{"formula": "BaAu3Al2", "sg": "No. 191", "case": "spin-paired calculation", "xc": "DFT (r2SCAN)", "mass per unit volume [g cm⁻³]": 10.07, "cohesive energy [eV per atom]": 3.84, "Fermi-level density of states [per eV per atom]": 0.405}
{"formula": "KPdCrF6", "sg": "No. 146", "xc": "r2SCAN+U", "mass per unit volume [g cm⁻³]": 3.88, "E_compound − E_competing phases [meV per atom]": 34}
{"formula": "CsCuZn2Se3", "sg": "No. 17", "xc": "DFT (r2SCAN)", "mass per unit volume [g cm⁻³]": 5.24, "E_compound − E_competing phases [meV per atom]": 62, "cohesive energy [eV per atom]": 2.97}
{"formula": "Rb2Ag2SiTe4", "sg": "Ccce", "xc": "r2SCAN+rVV10", "E_f [eV per atom]": -0.57}
{"formula": "Rb2LiInF6", "sg": "No. 15", "xc": "DFT (r2SCAN)", "net magnetic moment μ [μB/atom]": 0.00}
{"formula": "ScMgB", "sg": "No. 164", "xc": "DFT (r2SCAN)", "maximum local moment m_max [μB]": 0.50, "saturation magnetic polarisation Js [T]": 0.05, "magnitude of the spin polarization at the Fermi level [%]": 9, "ferromagnetic stabilization energy relative to the lowest competing magnetic order [meV per magnetic atom]": 3}
{"formula": "TlCu2VO4", "sg": "No. 114", "xc": "DFT (r2SCAN)", "mass per unit volume [g cm⁻³]": 5.78, "cohesive energy [eV per atom]": 4.72}
{"formula": "Cs2Be2(SO4)3", "sg": "P1", "xc": "DFT (r2SCAN)", "E_f [eV per atom]": -1.98}
{"formula": "Cs2Na2Al3Cl13", "sg": "No. 1", "xc": "r2SCAN+rVV10", "net magnetic moment μ [μB/atom]": 0.00}
{"formula": "HfTa2W2C5", "sg": "R-3m", "xc": "DFT (r2SCAN)", "E_f [eV per atom]": -0.49}
{"formula": "LiRh2Bi", "sg": "No. 225", "xc": "DFT (r2SCAN)", "mass per unit volume [g cm⁻³]": 11.25, "E_compound − E_competing phases [meV per atom]": 17, "cohesive energy [eV per atom]": 3.98, "Fermi-level density of states [per eV per atom]": 0.52}
{"formula": "MnTiN2", "sg": "P3m1", "xc": "DFT (r2SCAN)", "stabilisation energy of non-collinear magnetic order with respect to the lowest-energy collinear order [meV per magnetic atom]": 36.6, "frozen-geometry noncollinear (NCL) energy gain [meV per magnetic atom]": 53.7, "noncoplanar stabilization energy relative to the most stable coplanar or collinear spin configuration [meV per magnetic atom]": 0.0, "energy gain of the lowest magnetic state found (collinear or noncollinear) over the trial's own order [meV per magnetic atom]": 36.6, "spin-spin angle θij of the nearest noncollinear pair [deg]": 120, "net magnetization per magnetic atom after relaxation of the spin directions [μB]": 0.00}